Computed values

1. low quartz (SiO$_2$), substitutional C impurity at the Si site complexed with a substitutional C impurity at the Si site, charge +1, C1 symmetry, local vibrational mode: the 3rd highest of 5: PBEsol at r²SCAN's lattice (remark: its lab check passed, but had no case like this) harmonic wavenumber 1485 cm-1
2. clean (2 × 1) Si(001) surface, band of the Si-H stretch of SiH3 bonded to Si (the higher in wavenumber of 2 such; one mode per cell) at the reacting site after the step Si2H6(g) → Si2H5* + H* (at the two atoms of one dimer (bare Si and bare C)), 2.4 nm² cell: GGA-PBEsol (remark: the product may have lower forms) harmonic wavenumber 2103 cm-1